Compound  Symmetry  Method  Remark  Energy of mixing ΔE_mix (reference states: ZnSiO3 and MgSiO3, both in space group R32) [meV/atom]
MgZnSi2O6  R3  GGA-PBEsol  doubtful: it includes the strain energy of another functional's geometry  -9.895